{"compound": "IrNTe", "space_group": "P2_1/c, No. 14", "method": "r²SCAN", "remark": "doubtful: two programs disagree under PBEsol", "average nearest-neighbor distance ⟨d_NN⟩ [Å]": 2.088}
{"compound": "γ''-NbNi3", "space_group": "I4/mmm, No. 139", "system": "+1.5% (001) biaxial strain, out-of-plane dimension fixed", "method": "r²SCAN", "average nearest-neighbor distance ⟨d_NN⟩ [Å]": 2.587, "shortest Ni–X distance (X in the first shell) [Å]": 2.587, "maximum distance from Ni to its first-shell neighbors [Å]": 2.605}
{"compound": "NbRh5", "space_group": "Cmmm", "system": "-2.4% biaxial strain in the (010) plane, other dimensions held", "method": "r²SCAN", "average nearest-neighbor distance ⟨d_NN⟩ [Å]": 2.658, "shortest Nb–X distance (X in the first shell) [Å]": 2.659, "maximum distance from Nb to its first-shell neighbors [Å]": 2.708}
{"compound": "NaLi2Rh3S6", "space_group": "R-3, No. 148", "system": "uniaxial strain ∥ [0001]: +1.6%, transverse dimensions constant", "method": "HSE06", "average nearest-neighbor distance ⟨d_NN⟩ [Å]": 2.465, "shortest S–X distance (X in the first shell) [Å]": 2.371, "maximum distance from S to its first-shell neighbors [Å]": 2.778}
{"compound": "ordered Ga0.6Al0.4As", "space_group": "I-4m2, No. 119", "system": "+2% (001) biaxial strain, out-of-plane dimension fixed", "method": "r²SCAN", "average nearest-neighbor distance ⟨d_NN⟩ [Å]": 2.487, "shortest Ga–X distance (X in the first shell) [Å]": 2.488, "maximum distance from Ga to its first-shell neighbors [Å]": 2.493}
{"compound": "CoB", "space_group": "Pnma", "system": "+1.5% biaxial strain in the (100) plane, other dimensions held", "method": "r²SCAN", "average nearest-neighbor distance ⟨d_NN⟩ [Å]": 1.967, "shortest B–X distance (X in the first shell) [Å]": 1.859, "maximum distance from B to its first-shell neighbors [Å]": 2.146}
{"compound": "Fe3Al (triiron aluminide)", "space_group": "I4/mmm, No. 139", "system": "-3% (001) biaxial strain, out-of-plane dimension fixed", "method": "GGA-PBEsol", "average nearest-neighbor distance ⟨d_NN⟩ [Å]": 2.398, "shortest Al–X distance (X in the first shell) [Å]": 2.394, "maximum distance from Al to its first-shell neighbors [Å]": 2.410}
{"compound": "Y2Pd3ZnSi4", "space_group": "P-4m2, No. 115", "system": "+2% (001) biaxial strain, out-of-plane dimension fixed", "method": "r²SCAN", "average nearest-neighbor distance ⟨d_NN⟩ [Å]": 2.592, "shortest Y–X distance (X in the first shell) [Å]": 3.161, "maximum distance from Y to its first-shell neighbors [Å]": 3.308}
{"compound": "ordered PbGe0.25Si1.75", "space_group": "P3m1, No. 156", "system": "fixed Sn4GeSi7 cell", "method": "r²SCAN", "average nearest-neighbor distance ⟨d_NN⟩ [Å]": 2.463, "average of the 4 shortest interatomic distances from the Pb site [Å]": 2.684}
{"compound": "MnSnGe", "space_group": "I4mm, No. 107", "system": "up-up-down-down antiferromagnetic order", "method": "GGA-PBEsol", "average nearest-neighbor distance ⟨d_NN⟩ [Å]": 2.619}
{"compound": "Mo2Ni", "space_group": "I4/mcm, No. 140", "system": "+1.6% (001) biaxial strain, out-of-plane dimension fixed", "method": "r²SCAN", "average nearest-neighbor distance ⟨d_NN⟩ [Å]": 2.504, "shortest Mo–X distance (X in the first shell) [Å]": 2.560, "maximum distance from Mo to its first-shell neighbors [Å]": 2.583}
{"compound": "SrPb5Te6", "space_group": "C2/m, No. 12", "system": "fixed SrCa5Te6 cell", "method": "r²SCAN", "average nearest-neighbor distance ⟨d_NN⟩ [Å]": 3.206, "average of the 6 shortest interatomic distances from the Pb site [Å]": 3.216}